Simulation summary

1. monoclinic Ga2O3, beryllium–hafnium defect pair (BeGa–HfGa), charge +1, spin 1/2, on the Ga site with 4 O at a mean 1.84 Å and the Ga site with 6 O at a mean 2.00 Å, about C1 symmetry, nucleus: Ga with 4 O at 1.83 to 1.88 Å, 3.35 Å from the atom with the most spin: PBEsol on HSE06 geometries (remark: the isotropic part lacks core polarization) ⁶⁹Ga isotropic hyperfine coupling -11.5 MHz, axial hyperfine coupling constant b of ⁶⁹Ga (with A∥ = a + 2b) 0.28 MHz
2. wurtzite GaN (P63mc), Fe on Ga's site next to P on N's site, charge +1, spin 2, about C3v symmetry, nucleus: Ga with 3 N at 1.92 to 1.93 Å and 1 P at 2.26 Å, 3.71 Å from the atom with the most spin, mean of 3 alike: DD-PBE0 on HSE06 geometries (remark: may be spin-contaminated; the isotropic part lacks core polarization) ⁶⁹Ga isotropic hyperfine coupling 7.57 MHz, axial hyperfine coupling constant b of ⁶⁹Ga (with A∥ = a + 2b) 1.46 MHz